Calculated properties

Within BEEF-vdW, Mo replacing Ti (Mo_Ti) (site 1 of 6) in Ti2CN (P3m1, No. 156) (1 of 24 replaced) is found to have a N(E) within ~0.4 eV of E_F of 0.354 states/eV per atom. Within BEEF-vdW, Pb replacing Al (Pb_Al) (next to 7 Al, 3 Ir and 1 Ti) in TiIr2Al8 (Immm, No. 71) (6.25% Pb-doped) (remark: doubtful: the average over energy may be far from the value at the Fermi level itself, and can even change the other way) is found to have a N(E) within ~0.4 eV of E_F of 0.269 states/eV per atom. Within HSEsol, Pt replacing Rh (Pt_Rh) (next to 12 Ir) in Ir7Rh3 (P-1, No. 2) (1 of 9 replaced) is found to have a N(E) within ~0.4 eV of E_F of 0.764 states/eV per atom. Ga substituting for Ge (next to 4 Ni, 4 Pd and 1 Ti) in TiPdNi2Ge2 (P4mm) (1 in 8) was studied in HSE12, where its N(E) within ~0.4 eV of E_F equals 0.292 states/eV per atom, its DOS spin polarization near E_F equals 4.80 %, its total spin magnetic moment of the cell equals 8.798 Bohr magnetons and its maximum local spin moment equals 0.985 Bohr magnetons.